Q: What does r²SCAN+rVV10 give for a shorted thin-film capacitor of wurtzite-structured GaN(0001) with Nb-terminated NbN(111) as top and bottom electrodes (t = 8 cation layers, B1 NbN strain-matched to the film, single-domain state) (remark: this method missed its lab check; an interface reacted; a band edge is near the Fermi level in r2SCAN+rVV10, so carriers may spill into the film; includes any change in the interface's bonding)?
A: The Φn(P away from electrode) − Φn(P toward electrode) is 0.46 eV, the change in electron barrier height on polarisation reversal (away from the electrode minus towards it, rescaled to a thick film) is 0.47 eV and the effective interfacial screening length is 0.016 Å.

Task: estimate the r²SCAN-D4//ωB97X-D3(BJ) result for the InH₃⁻ + C₂H₄ channel of dissociative attachment to InH₃(C₂H₄) in the gas phase (remark: not checked against measurements).
Answer: thermodynamic energy threshold E_thr at 0 K -0.29 eV

Q: What does binary-encounter-Bethe (BEB) theory on Hartree-Fock orbitals with an ωB97M-V threshold give for gaseous CHF2 (name: difluoromethyl radical) (remark: not checked against measurements)?
A: The E(σ_max) for electron-impact ionization is 113 eV.

Task: estimate the HSE06-D3(BJ)//r²SCAN+rVV10 with a ωB97M-V cluster correction result for the etch step H(g) → H (on its neighbour Si), with the surface's Si-Si parted (the first reaction of H• near the Si-Si back bond of (*Si)2(*SiCl)SiCl) on Si(100)-(2×1):Cl with one Cl on each dimer atom (1.18 nm² surface cell) (remark: not checked against measurements).
Answer: pre-reaction adsorption energy, negative for a bound state -0.02 eV and energy of reaction, separated reactants to product -0.91 eV

Task: estimate the r²SCAN+rVV10 result for a full inhibitor layer of iodoethane (bound by EtI → C2H4* + I* + ½ H2) on bare Ru(0001) (1.57 nm² cell, 2.5 molecules per nm²) (remark: this method missed its lab check on layers' densities and losses; the first product reacted further).
Answer: mean reaction energy per molecule -3.12 eV and reaction energy for reinstating the most weakly bound molecule in the layer -3.11 eV

Task: estimate the r²SCAN ΔSCF on r²SCAN+rVV10 geometries result for an F atom (bonded to C) of intact adsorbed CF on bare, unpassivated NiSi(010) (space group No. 62, Pnma setting, b shortest) (areal coverage of 0.89 per square nanometer) (remark: not checked against measurements; the thin slab distorts; the surface is metastable, as it has a lower form; a bond of the surface opens).
Answer: F 1s binding energy shift relative to F bonded to H in gas-phase HF (work function of the adsorbate-free surface added) -4.60 eV, F 1s XPS shift due to initial-state effects, relative to H-bound F in HF vapor, after adding the work function of the surface without adsorbate 0.40 eV and final-state relaxation contribution to the F 1s chemical shift from fluorine bonded to hydrogen in the free HF molecule, vacuum-referenced by adding the adsorbate-free surface's work function -5.00 eV

Q: What does r²SCAN+rVV10 give for a shorted capacitor of wurtzite AlN (0001) between SrO-ended SrVO3(001) electrodes (8 cation planes thick, cubic perovskite SrVO3 strained to fit the film, single domain) (remark: not checked against measurements; an electrode reconstructed; an interface reacted)?
A: The out-of-plane strain εzz in the middle of the film (vs. bulk at the same in-plane lattice constants) is -1.4 %.

Q: What does r²SCAN give for an O atom (bonded to 1 In, 2 Ga and 1 Zn; 2.79 Å from the defect) at an O vacancy holding two H (charge +2; as one H on metal and a hydroxyl; the missing O was bonded to 3 Ga; nearest metals Ga at 1.6 Å, Ga at 2.1 Å, Ga at 2.7 Å, Ga at 2.9 Å and In at 3.4 Å) in melt-quenched amorphous InGaZnO₄ (quench rate 3 K/ps) (remark: not checked against measurements; a learned potential made the glass; includes a lasting rearrangement of the glass; without the cell's charged background, about 0.2 eV higher per unit of positive charge; with the core hole its sign may differ)?
A: The O 1s binding energy shift without final-state effects, relative to the O average in the defect-free film is 0.12 eV and the defect-induced initial-state shift in the O 1s binding energy of the same atom is 0.19 eV.